{"compound": "monoclinic zirconia", "system": "tantalum–hydrogen complex (Ta_Zr–H_i), charge +1, spin 1/2, about C1 symmetry, nucleus: Zr with 7 O at 2.05 to 2.25 Å, 3.4 Å from the atom with the most spin", "method": "DD-PBE0 on HSE06 geometries", "remark": "not checked against measurements; this charge is never the stable one", "quadrupole coupling eQVzz/h of ⁹¹Zr [MHz]": -25.2}
{"compound": "H2O2* dissociation to 2 OH* on the Mo(110) surface covered with 12.5 CO per nm²", "system": "surface cell area 1.12 nm²", "method": "RPBE//rev-vdW-DF2", "remark": "no saddle was found on the path; the reactant is unbound in this method, so this means little", "energy of the proposed path's top above the adsorbed reactant [eV]": 0.00}
{"compound": "decomposition of SiH3Cl* to SiH2Cl* + H* over silicon-terminated tetragonal WSi2(112) with preadsorbed oxygen (12.9 atoms/nm²)", "system": "surface cell area 1.24 nm²", "method": "optB88-vdW//rev-vdW-DF2", "remark": "the same calculation in rev-vdW-DF2 missed its lab check on clean surfaces' barriers; the surface itself rearranges; may include a further rebuilding of the surface", "reverse activation barrier from the separately adsorbed products [eV]": 1.41, "energy of the transition state relative to the gas-phase reactant [eV]": 0.71}
{"compound": "Mo((CH3)3CN)2(N(CH3)2)2 adsorbed on Si-terminated tetragonal MoSi2(112) precovered with 4.8 CH3 per nm²", "system": "1.65 nm² cell", "method": "optB88-vdW//rev-vdW-DF2", "remark": "a rough estimate, and no saddle; the path's top lies elsewhere", "energy to press the molecule through the layer, relative to the gas [eV]": 2.71}
{"compound": "a-InGaZnO (In:Ga:Zn = 2:1:3)", "system": "In atom (bonded to 5 O at 2.05 to 2.20 Å), no defects, quench #6", "method": "LAK on r2SCAN geometries", "remark": "such values missed their lab check, which had only other elements; a learned potential made the glass", "quadrupole coupling C_Q of ¹¹⁵In [MHz]": 205}
{"compound": "the reaction SiBr3Cl* → SiBr3* + Cl* on Sc/Si-terminated ScSi(010) (axes c < a < b)", "method": "RPBE//rev-vdW-DF2", "remark": "the path may rise further; it probably has a faster way to split; only an estimate, as no saddle converged; further bonds break past the saddle", "activation barrier from the adsorbed reactant [eV]": 0.00, "energy of the transition state relative to the gas-phase reactant [eV]": -2.00}
{"compound": "α-cristobalite SiO2(101) surface with 4.9 single silanol groups per nm²", "system": "band of the bend of OH bonded to Si (mixed with the Si-O stretch of OH bonded to Si; one mode per cell) at the reacting site after the step O-H* + Ir(MeCp)(chd) → O-Ir(chd)* + MeCpH (chd = 1,3-cyclohexadiene), cell area 1.6 nm²", "method": "r2SCAN+rVV10", "remark": "such values missed their lab check in r2SCAN+rVV10; the product may have lower forms", "harmonic wavenumber [cm-1]": 883}
{"compound": "amorphous ternary oxide containing gallium and zinc in a mole ratio of 2 to 1", "system": "O atom (bonded to 2 Ga and 1 Zn; 2.73 Å from the defect) at an O vacancy holding one H (charge +1; as H on metal; the missing O was bonded to 2 Ga and 1 Zn; nearest metals Ga at 2.1 Å, Zn at 2.4 Å, Ga at 2.5 Å, Ga at 2.6 Å and Zn at 3.2 Å)", "method": "DFT (r2SCAN)", "remark": "such values missed their lab check; a learned potential made the glass", "quadrupole coupling C_Q of ¹⁷O [MHz]": 4.43, "field-gradient asymmetry η": 0.62}
{"compound": "clean GaN(10-10) slab", "system": "F atom (bonded to Ga of the surface; F-surface Ga 1.78 Å) of reacted NF3 (split into N2 (with N from the slab, on Ga) and 3 × F (on Ga)), coverage = 1.01/nm2", "method": "r2SCAN ΔSCF on r2SCAN+rVV10 geometries", "remark": "not checked against measurements; other products may be lower", "core-level F 1s binding-energy shift (relative to F bonded to N in gaseous NF3) [eV]": -6.56, "initial-state part of the F 1s shift (relative to F bonded to N in gaseous NF3) [eV]": -4.70, "final-state (screening) part of the F 1s shift (relative to F bonded to N in gaseous NF3) [eV]": -1.86}
{"compound": "cubic rhodium", "space_group": "Fm-3m, No. 225", "system": "atomic Cl_ads on the (111) face, unreconstructed vicinal (332), close-packed B-type steps (triangular microfacet), terrace width 12.3 Å, one Cl per 8.0 Å of step length, Cl in an fcc site at the step, bound to 2 step-edge and 1 terrace Rh", "method": "RPBE on rescaled PBEsol geometries", "remark": "not checked against measurements", "energy relative to its best terrace site [eV]": -0.20}
{"compound": "gas-phase reaction La(Me-amd)3 + H2O → La(OH)(Me-amd)2 + HMe-amd", "system": "Me-amd: N,N'-dimethylacetamidinato", "method": "PBE0-D3(BJ)", "remark": "not checked against measurements; the saddle lies below the separated products; the reactants first form a complex; the barrier from the reactants' complex may be much higher", "activation entropy at 298 K and 1 bar (one step, from separated reactants) [J/(mol K)]": -173}
{"compound": "a single Au adatom on Ag(111) under 1.5% of biaxial compression", "method": "transition-state theory on RPBE with r2SCAN+rVV10's prefactor", "remark": "not checked against measurements; only a scale, as the barrier is under 3 kT", "rate per path of hopping in the easiest direction (25 °C) [s⁻¹]": 7.5e+10, "rate per path of hopping in the easiest direction (100 °C) [s⁻¹]": 1.3e+11, "rate per path of hopping in the easiest direction (250 °C) [s⁻¹]": 2.4e+11, "rate per path of hopping in the easiest direction (400 °C) [s⁻¹]": 3.4e+11}
{"compound": "CHNH(ads) → HCN(ads) + H(ads) on Al-terminated NiAl(100)", "method": "optB88-vdW//rev-vdW-DF2", "remark": "not checked against measurements", "reaction energy (each species adsorbed separately) [eV]": 0.31}
{"compound": "gaseous ZrH3", "system": "name: zirconium trihydride", "method": "r2SCAN-D4//ωB97X-D3(BJ)", "remark": "a ground state's spin is unsure", "adiabatic electron affinity [eV]": 0.82}
{"compound": "amorphous ternary oxide containing indium and gallium in a mole ratio of 1 to 2", "system": "O atom (bonded to 1 In and 2 Ga; to 2 In and 2 Ga without the defect; 2.91 Å from the defect) at an O vacancy holding one H (charge -1; as H on metal; the missing O was bonded to 2 In and 1 Ga; nearest metals Ga at 1.6 Å, In at 2.4 Å, In at 2.5 Å, Ga at 3.2 Å and Ga at 3.4 Å)", "method": "DFT (r2SCAN)", "remark": "not checked against measurements; a learned potential made the glass; metals trap two of the electrons, and in HSE06 such forms are almost never as stable as charge +1; includes a lasting rearrangement of the glass; without the cell's charged background, about 0.2 eV higher per unit of positive charge; with the core hole its sign may differ", "initial-state O 1s binding-energy shift (relative to its element's mean in the defect-free film) [eV]": 0.29, "initial-state O 1s binding-energy shift (relative to the same atom without the defect) [eV]": 0.14}
{"compound": "monoclinic ordered Ga0.125Al0.875N", "space_group": "Cm, No. 8", "system": "cerium substitutional on gallium, chemically ordered alloy", "method": "DD-RSH-CAM", "remark": "not checked against measurements", "highest stable charge [e]": 1, "lowest stable charge [e]": 0.00}
{"compound": "LaCl3(10-10)", "system": "ligand transfer Cl* + HCOOH → HCOO* + HCl, which hands HCOO to a top La atom (originally bonded to 8 Cl), 1.96 nm² cell", "method": "r2SCAN+rVV10", "zero-point correction to the activation barrier (from the adsorbed state) [eV]": -0.14, "zero-point correction to the transition-state energy (relative to the separated reactants) [eV]": -0.09, "zero-point correction to the adsorption energy before reaction [eV]": 0.05, "zero-point correction to the reaction energy (from the separated reactants to the separated products) [eV]": -0.12}
{"compound": "F/Si(100)-(2×1) (1 ML, one F per dimer atom)", "system": "C atom (in C2H6N; bonded to 3 H and N; one of 2 alike) of reacted Sn(NMe2)4 (split into C6H18FN3Sn (with F from the slab, with no bond to the surface) and C2H6N (on Si)), coverage = 0.85/nm2", "method": "r2SCAN on r2SCAN+rVV10 geometries", "remark": "other products may be lower", "Bader charge of C (ground state) [e]": 0.32, "Bader charge of C (with the core hole, counting its charge) [e]": -0.77, "adsorbate's gain of Bader electrons with the core hole (which overstates the charge transfer)": 0.17, "range of the initial-state C 1s shifts over the like atoms (highest less lowest) [eV]": 0.29}
{"compound": "F-atom loss on electron ionization of gaseous TiF4(CO) (products: TiF3(CO)⁺ + F + 2 e⁻)", "method": "CCSD(T)//ωB97X-D3(BJ)", "remark": "not checked against measurements", "thermochemical threshold energy at 0 K [eV]": 13.72}
{"compound": "monoclinic HfO2(-111) after fluorination to a coverage of 18.3 F/nm²", "system": "one impact of a neutral 50 eV Ne atom, perpendicular impact on a slab at 0 K, lateral offsets of 1.14 Å from F lying 1.0 Å above the uppermost host atom and 1.30 Å from Hf lying 0.5 Å below it, depth positive below that atom", "method": "r2SCAN molecular dynamics", "remark": "one trajectory, not a mean", "gain in potential energy (at 20.3 fs) [eV]": 13.68, "gain in potential energy (at 24.2 fs) [eV]": 15.46, "gain in potential energy (at 27.7 fs) [eV]": 23.06, "gain in potential energy (at 57.9 fs) [eV]": 30.20, "gain in potential energy (at 155.1 fs) [eV]": 21.11, "gain in potential energy (at 286.7 fs) [eV]": 20.47}
{"compound": "an α-In2Se3-type monolayer of Ga2O3", "system": "in a form with sixfold metals and the middle anion off-centre, on its own relaxed lattice", "method": "DFT (LDA)", "remark": "not checked against measurements", "energy relative to the polar form [meV per 5-atom cell]": 28.41}
{"compound": "thermal ALD of Cu on Cu(111) from [Cu(Me-amd)]2, then O2, then NH3", "system": "doses: 10 Pa for 2 s then 100 Pa for 10 s then 100 Pa for 10 s, with 5 s purges, Me-amd: N,N'-dimethylacetamidinate", "method": "a mean-field microkinetic model on rev-vdW-DF2 (worse than guessing on published processes)", "remark": "this model missed its lab check; the precursor already loosens a ligand as it lands; the model has no sink for the precursor's carbon, so any that stays limits growth; saturation is unsure, as dense layers rebuild the surface; unlimited, CVD-like growth from an endless supply of gas", "net Cu growth per cycle (200 °C) [atoms/nm²]": 140, "net Cu growth per cycle (300 °C) [atoms/nm²]": 23000}
{"compound": "a-InGaZnO (In:Ga:Zn = 1:2:1)", "system": "Ga atom (bonded to 4 O; 3.85 Å from the defect) at an O vacancy with two H 2.2 and 4.7 Å away (charge +2; as one H on metal and a hydroxyl; the missing O was bonded to 2 In, 1 Ga and 1 Zn; the metals nearest to the vacant site are Zn at 2.0 Å, Ga at 2.1 Å, In at 2.5 Å, In at 2.9 Å and Ga at 3.2 Å)", "method": "LAK on r2SCAN geometries", "remark": "such values missed their lab check; a learned potential made the glass; the sign means little, as η is near 1", "quadrupole coupling C_Q of ⁷¹Ga [MHz]": 17.6}
{"compound": "CoSi2(110) slab with one Hf atom substituted at the Co site 1.9 Å below its Co/Si-terminated surface", "system": "Hf moves off-site on relaxation", "method": "rev-vdW-DF2", "remark": "a host atom moved far off its site; metastable, as the impurity lies lower away from the site", "height of Hf above the clean surface's top atoms [Å]": -0.72, "displacement of Hf from the lattice site [Å]": 1.21, "distance from Hf to the nearest Si [Å]": 2.70, "distance from Hf to the nearest Co [Å]": 3.26, "Bader charge of Hf [e]": 1.33, "largest displacement of a host atom [Å]": 1.31}
{"compound": "(111)-oriented TiN with one NH on every N site of the next growth layer", "system": "C atom (bonded to 3 H and Al; one of 2 alike) of intact adsorbed AlMe2(OiPr), coverage = 1.08/nm2", "method": "PBEsol ΔSCF on r2SCAN+rVV10 geometries", "remark": "its lab check passed, but had no case like this; an idealized termination; the hole is probably overscreened in this small cell", "core-level C 1s binding energy (from the Fermi level, calibrated to one measured line) [eV]": 283.96}
{"compound": "hydroxylated bixbyite Y2O3(111) surface with 3.1 bridging OH groups per nm²", "system": "C atom (in C2H3O2; bonded to 3 H and C) of reacted acetic acid (split into C2H3O2 (on Y) and H (on O)), coverage = 0.52/nm2", "method": "PBEsol ΔSCF on r2SCAN+rVV10 geometries", "remark": "not checked against measurements; other products may be lower", "core-level C 1s binding-energy shift (relative to C bonded to 3 H and C in gaseous AcOH) [eV]": -1.66}
{"compound": "reaction Cu(hfac)(cod)* → Cu(hfac)* + cod* on Al-terminated θ-CuAl2(001) precovered with 3.8 C2H5 per nm²", "system": "1.83 nm² cell, cod: 1,5-cyclooctadiene, hfac: hexafluoroacetylacetonate", "method": "r2SCAN+rVV10//rev-vdW-DF2", "remark": "the same calculation in rev-vdW-DF2 missed its lab check on clean surfaces' barriers; the layer rearranges into a higher form than its reference, and a lower one may exist; an adsorbed state may be short-lived; it may split as it lands; the surface itself rearranges; further bonds break past the saddle", "activation barrier from the adsorbed reactant [eV]": 0.85}
{"compound": "MoSSe homobilayer with atomic sequence Se-Mo-S-S-Mo-Se from the bottom, on the sliding pathway from AbA BcB to AbA CaC", "system": "biaxial strain of -4%, stacking sequence read from the bottom up, capital letters denote anions", "method": "DFT (LDA)", "remark": "the same calculation in r2SCAN+rVV10 missed its lab check", "width of a shear domain wall (Frenkel-Kontorova model) [nm]": 4.01}
{"compound": "Ge(100)-(2×1), with one H on each dimer atom", "system": "reaction Ge-H* + Ti(OiPr)4 → Ge-Ti(OiPr)3* + iPrOH (ligand exchange on a hydrogen-ended surface), 1.28 nm² cell", "method": "HSE06-D3(BJ)//r2SCAN+rVV10 with a ωB97M-V cluster correction", "remark": "not checked against measurements; crowded by its periodic images; the saddle may be that of another motion", "activation barrier (from the adsorbed state) [eV]": 0.93, "transition-state energy (relative to the separated reactants) [eV]": -0.02, "reverse barrier (from the adsorbed products) [eV]": 0.51}
{"compound": "bare anatase TiO2(101)", "system": "ordered monolayer of the phosphonic acid C6H6F9O3P (R-PO(OH)2 → RPO3H* + H*, R = 1H,1H,2H,2H-perfluorohexyl, H* on a surface anion), 3.45 molecules per nm², 2 per cell", "method": "rev-vdW-DF2", "remark": "this kind of calculation missed its lab check; such tilts were far too large", "mean tilt of the tails from the surface normal [degrees]": 33}
{"compound": "initially bare Ru(10-10), after adsorbing 26.2 H per nm²", "system": "reaction H(g) → H(surface), 0.92 nm² cell", "method": "rev-vdW-DF2//r2SCAN+rVV10", "remark": "r2SCAN+rVV10 missed its lab check; r2SCAN+rVV10's magnetism here may be an artefact", "mean reaction energy (from zero up to this coverage) [eV]": -2.73}
{"compound": "monoclinic IGZO", "space_group": "P2/m, No. 10", "system": "nitrogen–tin complex (N_O–Sn_In), ordered cation arrangement, In site coordinated by 6 O (mean bond 2.19 Å), O site coordinated by 1 Ga + 3 In (mean bond 2.15 Å), magnetization 1 μB in the +3 charge state and 2 μB in the +2 charge state, metastable geometry in the +2 charge state", "method": "r2SCAN + one-dimensional multiphonon theory with HSE06 coupling", "remark": "it has rearranged away from the named sites; one charge is never the lowest (negative U); the pair isn't bound at some charges; one vibration describes it poorly; from an extrapolated curve; such values missed their lab check badly, and real capture can be far faster", "direct multiphonon capture cross-section at 300 K (electron capture at charge +3) [cm²]": 1e-15}